Ti2WPd [P4/mmm], interstitial N
functional: DFT (r2SCAN)
binding energy for single-N insertion: 1.91 eV
volume change on inserting one N atom: 7.7 Å3
total magnetic moment of the cell with one extra N atom relative to the pristine cell: 0.00 μB

ordered Cd<sub>0.5</sub>Zn<sub>0.5</sub>Te [I-42d, tetragonal], interstitial N (N<sub>i</sub>)
functional: r²SCAN+rVV10
binding energy for single-N insertion: -3.36 eV
volume change on inserting one N atom: 9.8 Å3
total magnetic moment of the cell with one extra N atom relative to the pristine cell: 1 μB

half-Heusler DyPtBi, interstitial N (N<sub>i</sub>)
functional: revTPSS
remark: sensitive to the k-mesh
binding energy for single-N insertion: -1.90 eV

Pt<sub>7</sub>Au [Fm-3m, cubic], interstitial N (N<sub>i</sub>)
functional: DFT (r2SCAN)
binding energy for single-N insertion: -1.55 eV
volume change on inserting one N atom: 11.6 Å3
total magnetic moment of the cell with one extra N atom relative to the pristine cell: 0.00 μB

Nb5Si3 [P63/mcm], interstitial N
functional: DFT (PBEsol)
binding energy for single-N insertion: 4.09 eV
volume change on inserting one N atom: -0.5 Å3
total magnetic moment of the cell with one extra N atom relative to the pristine cell: 0.00 μB

Ni<sub>2</sub>Sn [P6<sub>3</sub>/mmc, hexagonal], interstitial N (N<sub>i</sub>)
functional: DFT (r2SCAN)
remark: with the framework broken
binding energy for single-N insertion: -1.54 eV

BaZnBiAs [I4/mmm, tetragonal], interstitial N (N<sub>i</sub>)
functional: r²SCAN+rVV10
binding energy for single-N insertion: -0.94 eV
volume change on inserting one N atom: 14.7 Å3
total magnetic moment of the cell with one extra N atom relative to the pristine cell: 0.00 μB